DFT results

Crystal; Case; Theory; Remark; Electric quadrupole coupling constant C_Q of the O-17 nucleus [MHz]
low-density amorphous InGaZnO₄ (5.53 g/cm³); "O atom (bonded to 1 In and 2 Ga; 2.83 Å from the defect) at an O vacancy holding one H (charge +1; as H on metal; the missing O was bonded to 1 Ga and 2 Zn; nearest metals Ga at 1.7 Å, Zn at 2.0 Å, Ga at 3.0 Å, Zn at 3.1 Å and Ga at 3.7 Å)"; LAK on r2SCAN geometries; "such values missed their lab check; a learned potential made the glass"; 5.63